DFT results

compound	system	theory	remark	result
r-TiO2 (rutile phase)	(110) film strained 50% of the way to the lattice of WO2, space group Imma, the ideal rutile cell's axes a ≤ b, single domain at 0 K and fixed strain	r2SCAN+rVV10 with PBEsol's Born charges and ε∞	this method missed its lab check; undoped rutile TiO2 comes out much too soft	mean static permittivity 105; static permittivity normal to the film 93.4; static permittivity along a 85.9; static permittivity along b 85.9; static permittivity along c 145
HfO2 in the polar orthorhombic phase (space group Pca2_1, No. 29) with uncompensated V_O on 1.56% of O sites	(111)-oriented film, 0% biaxial strain, Hf32O63 supercell	DFT (LDA)	not checked against measurements	mean static permittivity (at fixed strain) 21.2; static permittivity normal to the film (at fixed strain) 21.3; mean optical permittivity 5.36; static permittivity along the long axis a (at fixed strain) 19.1; static permittivity along b (at fixed strain) 23.5; static permittivity along the polar axis c (at fixed strain) 20.9
polar Pca2₁ ZrO2 containing Er on 6.25% of cation sites together with compensating O-site vacancies on 1.56% of O sites	zero stress, one Zr30Er2O63 special quasirandom structure (SQS)	DFT (r2SCAN)	-	mean static permittivity (at fixed strain) 25.9; static permittivity along the long axis a (at fixed strain) 21.6; static permittivity along b (at fixed strain) 27.3; static permittivity along the polar axis c (at fixed strain) 28.9
Y-Ta co-doped m-HfO2 (P21/c), 6.25 cat% Y and 6.25 cat% Ta	ε_xx = ε_yy = +2% referred to the polar phase's (001) plane, this phase's own lowest-energy orientation, one SQS realization, Hf28Y2Ta2O64	DFT (LDA)	not checked against measurements	mean static permittivity (at fixed strain) 17.9; static permittivity normal to the film (at fixed strain, with its long axis in the film's plane and its twofold axis in the film's plane) 20.6; mean optical permittivity 4.99; lowest principal static permittivity (at fixed strain) 14.8; middle principal static permittivity (at fixed strain) 18.1; highest principal static permittivity (at fixed strain) 20.6
tetragonal (P42/nmc) Hf0.5Zr0.5O2	clamped to the polar phase's (111) plane at -3% biaxial strain, in its own lowest orientation, one quasi-random Hf16Zr16O64 cell	DFT (PBEsol)	the same calculation in r2SCAN+rVV10 missed its lab check; the tetragonal cell is distorted, and is tetragonal only on average	mean static permittivity (at fixed strain) 21.9; static permittivity normal to the film (at fixed strain, with its fourfold axis at about 55° to the film's normal) 13.2; lowest principal static permittivity (at fixed strain) 13.0; middle principal static permittivity (at fixed strain) 17.6; highest principal static permittivity (at fixed strain) 35.1
Be-doped tetragonal (P42/nmc) HfO2 with Be on 3.12% of cation sites and compensating vacancies on 1.56% of O sites	zero stress, one Hf31BeO63 special quasirandom structure (SQS)	DFT (PBEsol)	the same calculation in r2SCAN+rVV10 missed its lab check; the tetragonal cell is distorted, and is tetragonal only on average; the cell is held, and may deform if free	mean static permittivity (at fixed strain) 39.3; lowest principal static permittivity (at fixed strain) 20.1; middle principal static permittivity (at fixed strain) 40.4; highest principal static permittivity (at fixed strain) 57.3
Mg-doped monoclinic ZrO2 (P21/c) with Mg on 3.12% of cation sites and charge-compensating vacancies on 1.56% of O sites	ε_xx = ε_yy = +3% referred to the polar phase's (111) plane, this phase's own lowest-energy orientation, one SQS realization, Zr31MgO63	DFT (PBEsol)	not checked against measurements	mean static permittivity (at fixed strain) 21.9; static permittivity normal to the film (at fixed strain, with its long axis at about 55° to the film's normal, its twofold axis at about 55° to the film's normal and the normal within its obtuse angle) 21.6; mean optical permittivity 5.35; lowest principal static permittivity (at fixed strain) 18.0; middle principal static permittivity (at fixed strain) 22.8; highest principal static permittivity (at fixed strain) 24.8
Sr-doped tetragonal (P42/nmc) Hf0.75Zr0.25O2 with Sr on 6.25% of cation sites and compensating vacancies on 3.12% of O sites	zero stress, one Hf23Zr7Sr2O62 special quasirandom structure (SQS)	DFT (r2SCAN)	the same calculation in r2SCAN+rVV10 missed its lab check; the tetragonal cell is distorted, and is tetragonal only on average; linear only in small fields	mean static permittivity (at fixed strain) 30.2; lowest principal static permittivity (at fixed strain) 28.3; middle principal static permittivity (at fixed strain) 29.6; highest principal static permittivity (at fixed strain) 32.9
Hf0.5Zr0.5O2 (polar orthorhombic, No. 29) doped with Lu and Ta on 3.12% and 3.12% of the cation sites respectively	zero stress, one Hf15Zr15LuTaO64 special quasirandom structure (SQS)	hybrid DFT (HSE06)	-	mean static permittivity (at fixed strain) 22.9; static permittivity along the long axis a (at fixed strain) 19.9; static permittivity along b (at fixed strain) 24.8; static permittivity along the polar axis c (at fixed strain) 23.9
tetragonal (P42/nmc) ZrO2 with Bi on 6.25% of the cation sites and compensating vacancies on 1.56% of the O sites	stress-free, one quasi-random Zr30Bi2O63 cell	DFT (r2SCAN)	the same calculation in r2SCAN+rVV10 missed its lab check; the tetragonal cell is distorted, and is tetragonal only on average	mean static permittivity (at fixed strain) 42.7; lowest principal static permittivity (at fixed strain) 21.4; middle principal static permittivity (at fixed strain) 51.1; highest principal static permittivity (at fixed strain) 55.7
monoclinic (P21/c) Hf0.5Zr0.5O2 with Ba on 3.12% of the cation sites and compensating vacancies on 1.56% of the O sites	clamped to the polar phase's (001) plane at -3% biaxial strain, in its own lowest orientation, one quasi-random Zr16Hf15BaO63 cell	DFT (PBEsol)	not checked against measurements	mean static permittivity (at fixed strain) 18.6; static permittivity normal to the film (at fixed strain, with its long axis along the film's normal and its twofold axis in the film's plane) 16.3; mean optical permittivity 5.18; lowest principal static permittivity (at fixed strain) 15.9; middle principal static permittivity (at fixed strain) 19.6; highest principal static permittivity (at fixed strain) 20.3
polar Pca2₁ Hf0.5Zr0.5O2 containing Ba on 6.25% of cation sites together with compensating O-site vacancies on 3.12% of O sites	(001) film, -2% biaxial strain, one Hf15Zr15Ba2O62 SQS	DFT (LDA)	not checked against measurements	mean static permittivity (at fixed strain) 22.1; static permittivity normal to the film (at fixed strain) 25.2; mean optical permittivity 5.30; static permittivity along the long axis a (at fixed strain) 19.4; static permittivity along b (at fixed strain) 21.7; static permittivity along the polar axis c (at fixed strain) 25.2
t-HfO2 (space group P42/nmc) with 75% Zr placed in adjacent cation planes in turn, the planes perpendicular to b of the polar phase	σ = 0, Zr24Hf8O64 supercell	r2SCAN+rVV10	this method missed its lab check	mean static permittivity (at fixed strain) 54.1; lowest principal static permittivity (at fixed strain) 18.0; middle principal static permittivity (at fixed strain) 70.6; highest principal static permittivity (at fixed strain) 73.6
polar Pca2₁ orthorhombic ZrO2	(101) film, ε_xx = ε_yy = +2%	DFT (PBEsol)	not checked against measurements	mean static permittivity (at fixed strain) 29.3; static permittivity normal to the film (at fixed strain) 26.5; mean optical permittivity 5.52; static permittivity along the long axis a (at fixed strain) 23.5; static permittivity along b (at fixed strain) 33.6; static permittivity along the polar axis c (at fixed strain) 30.9
perovskite-type CaZrO3	(001) film at +3% biaxial strain, space group Cc, pseudocubic axes a ≤ b, single domain at 0 K and fixed strain	DFT (PBEsol)	not checked against measurements	mean static permittivity 25.3; static permittivity normal to the film 21.9; static permittivity along a 26.8; static permittivity along b 27.2; static permittivity along c 21.9
anatase polymorph of TiO2 with 1 Al and 1 Ta incorporated substitutionally at Ti sites for every 16 formula units	lowest arrangement found, stress-free, space group Pmm2, the ideal anatase cell's axes a ≤ b, single domain at 0 K and fixed strain	DFT (PBEsol)	the same calculation in r2SCAN+rVV10 missed its lab check	mean static permittivity 44.6; static permittivity along a 52.4; static permittivity along b 55.0; static permittivity along c 26.3
rutile (101) TiO2/HfO2 SL	1 and 1 cation planes in turn, stress-free, space group Pc, the ideal rutile cell's axes, single domain at 0 K and fixed strain	DFT (LDA)	the same calculation in r2SCAN+rVV10 missed its lab check; the cell is polar, so this may be a frozen ferroelectric's response; undoped rutile TiO2 comes out much too soft	mean static permittivity 51.6; static permittivity normal to the layers 50.2; static permittivity along a 45.8; static permittivity along b 56.6; static permittivity along c 52.3
monoclinic Hf0.5Zr0.5O2, space group P21/c, with Ti substituted on 6.25% of the cation sublattice	ε_xx = ε_yy = +3% referred to the polar phase's (001) plane, this phase's own lowest-energy orientation, one SQS realization, Hf15Zr15Ti2O64	DFT (LDA)	not checked against measurements	mean static permittivity (at fixed strain) 19.7; static permittivity normal to the film (at fixed strain, with its long axis in the film's plane and its twofold axis in the film's plane) 22.4; mean optical permittivity 5.25; lowest principal static permittivity (at fixed strain) 16.4; middle principal static permittivity (at fixed strain) 20.4; highest principal static permittivity (at fixed strain) 22.4
perovskite SrHfO3 with 1 Y substituting for Hf and 1 H interstitial per 8 formula units	lowest-energy config. found, stress = 0, SG P1, pseudocubic a ≤ b ≤ c, single domain, 0 K, const. strain	DFT (PBEsol)	the same calculation in r2SCAN+rVV10 missed its lab check; the cell is polar, so this may be a frozen ferroelectric's response	mean static permittivity 31.4; static permittivity along a 30.2; static permittivity along b 31.0; static permittivity along c 33.2
layered Ruddlesden-Popper perovskite Sr4Ti3O10	(001) film at +0.5% biaxial strain, space group Cmce, the ideal Ruddlesden-Popper cell's axes a ≤ b, single domain at 0 K and fixed strain	DFT (LDA)	the same calculation in r2SCAN+rVV10 missed its lab check; functionals disagree on whether it's polar; its symmetry isn't settled	mean static permittivity 297; static permittivity normal to the film 33.9; static permittivity along a 428; static permittivity along b 428; static permittivity along c 33.9
polar orthorhombic ZrO2 with Ti substituting for 6.25% of the cations	(111) film, +2% biaxial strain, one Zr30Ti2O64 SQS	DFT (r2SCAN)	not checked against measurements	mean static permittivity (at fixed strain) 31.7; static permittivity normal to the film (at fixed strain) 31.5; mean optical permittivity 5.09; static permittivity along the long axis a (at fixed strain) 23.0; static permittivity along b (at fixed strain) 34.6; static permittivity along the polar axis c (at fixed strain) 37.5
La-doped monoclinic ZrO2 (P21/c) with La on 6.25% of cation sites and charge-compensating vacancies on 1.56% of O sites	ε_xx = ε_yy = -3% referred to the polar phase's (001) plane, this phase's own lowest-energy orientation, one SQS realization, Zr30La2O63	r2SCAN+rVV10	not checked against measurements	mean static permittivity (at fixed strain) 19.5; static permittivity normal to the film (at fixed strain, with its long axis along the film's normal and its twofold axis in the film's plane) 17.5; mean optical permittivity 4.93; lowest principal static permittivity (at fixed strain) 17.2; middle principal static permittivity (at fixed strain) 20.1; highest principal static permittivity (at fixed strain) 21.1
ZrO2 (polar orthorhombic, No. 29) doped with Mg and W on 3.12% and 3.12% of the cation sites respectively	zero stress, one Zr30MgWO64 special quasirandom structure (SQS)	DFT (LDA)	-	mean static permittivity (at fixed strain) 25.1; static permittivity along the long axis a (at fixed strain) 21.7; static permittivity along b (at fixed strain) 27.1; static permittivity along the polar axis c (at fixed strain) 26.5
Yb-doped monoclinic ZrO2 (P21/c) with Yb on 18.8% of cation sites and charge-compensating vacancies on 4.69% of O sites	zero stress, one Zr26Yb6O61 special quasirandom structure (SQS)	r2SCAN+rVV10	the monoclinic phase is strongly distorted	mean static permittivity (at fixed strain) 19.7; lowest principal static permittivity (at fixed strain) 17.9; middle principal static permittivity (at fixed strain) 19.8; highest principal static permittivity (at fixed strain) 21.6
rutile-structured TiO2 with 2 scandium substituted for titanium and 1 missing oxygen atom per 8 formula units	lowest arrangement found, (110) film clamped to the lattice of IrO2, space group Imm2, the ideal rutile cell's axes a ≤ b, single domain at 0 K and fixed strain	DFT (PBEsol)	the same calculation in r2SCAN+rVV10 missed its lab check; for one orientation of the dopants; undoped rutile TiO2 comes out much too soft	mean static permittivity 40.7; static permittivity normal to the film 19.1; static permittivity along a 30.5; static permittivity along b 30.5; static permittivity along c 61.3
anatase polymorph of TiO2 with 1 Ga and 1 Ta incorporated substitutionally at Ti sites for every 16 formula units	lowest arrangement found, stress-free, space group Pmm2, the ideal anatase cell's axes a ≤ b, single domain at 0 K and fixed strain	r2SCAN+rVV10 with PBEsol's Born charges and ε∞	this method missed its lab check	mean static permittivity 42.9; static permittivity along a 53.1; static permittivity along b 50.4; static permittivity along c 25.1
Sc-doped monoclinic ZrO2 (P21/c) with Sc on 6.25% of cation sites and charge-compensating vacancies on 1.56% of O sites	ε_xx = ε_yy = +1% referred to the polar phase's (111) plane, this phase's own lowest-energy orientation, one SQS realization, Zr30Sc2O63	r2SCAN+rVV10	not checked against measurements	mean static permittivity (at fixed strain) 21.0; static permittivity normal to the film (at fixed strain, with its long axis at about 55° to the film's normal, its twofold axis at about 55° to the film's normal and the normal within its obtuse angle) 22.2; mean optical permittivity 5.01; lowest principal static permittivity (at fixed strain) 19.2; middle principal static permittivity (at fixed strain) 21.4; highest principal static permittivity (at fixed strain) 22.5
monoclinic P21/c HfO2 with 6.25% Sc substitution on the cation sublattice and, on the O sublattice, 1.56% charge-compensating plus 1.56% uncompensated vacancies	zero stress, one Hf30Sc2O62 special quasirandom structure (SQS)	DFT (PBEsol)	not checked against measurements	mean static permittivity (at fixed strain) 18.2; mean optical permittivity 5.12; lowest principal static permittivity (at fixed strain) 15.3; middle principal static permittivity (at fixed strain) 18.9; highest principal static permittivity (at fixed strain) 20.6
perovskite CaTiO3 with 6 Hf for Ti in 8 formula units	one quasi-random cell, stress-free, space group P1, pseudocubic axes a ≤ b ≤ c, single domain at 0 K and fixed strain	r2SCAN+rVV10 with PBEsol's Born charges and ε∞	this method missed its lab check; the cell is polar, so this may be a frozen ferroelectric's response; r2SCAN+rVV10 overestimates undoped CaTiO3's permittivity	mean static permittivity 35.3; static permittivity along a 47.3; static permittivity along b 33.9; static permittivity along c 24.8
monoclinic ZrO2, space group P21/c, with Ti substituted on 12.5% of the cation sublattice	ε_xx = ε_yy = 0% referred to the polar phase's (111) plane, this phase's own lowest-energy orientation, one SQS realization, Zr28Ti4O64	DFT (PBEsol)	not checked against measurements; the monoclinic phase is strongly distorted	mean static permittivity (at fixed strain) 31.0; static permittivity normal to the film (at fixed strain, with its long axis at about 55° to the film's normal, its twofold axis at about 55° to the film's normal and the normal within its acute angle) 28.4; mean optical permittivity 5.50; lowest principal static permittivity (at fixed strain) 19.6; middle principal static permittivity (at fixed strain) 31.4; highest principal static permittivity (at fixed strain) 41.9
La/Al co-substituted Sr4Ti3O10 (Ruddlesden-Popper phase, 2 La replacing Sr and 2 Al replacing Ti in 2 f.u.)	lowest arrangement found, stress-free, space group P1, the ideal Ruddlesden-Popper cell's axes a ≤ b, single domain at 0 K and fixed strain	DFT (PBEsol)	the same calculation in r2SCAN+rVV10 missed its lab check; functionals disagree on whether it's polar; the cell is polar, so this may be a frozen ferroelectric's response	mean static permittivity 45.8; static permittivity along a 56.2; static permittivity along b 56.3; static permittivity along c 25.0
TiO2:Sc,H (rutile, 1 Sc_Ti + 1 H_i in 8 f.u.)	stress-free P1 phase, most stable arrangement tested, ideal rutile frame with a ≤ b, single-domain state at fixed strain and 0 K	DFT (PBEsol)	the same calculation in r2SCAN+rVV10 missed its lab check; undoped rutile TiO2 comes out much too soft	mean static permittivity 96.3; static permittivity along a 92.5; static permittivity along b 93.4; static permittivity along c 103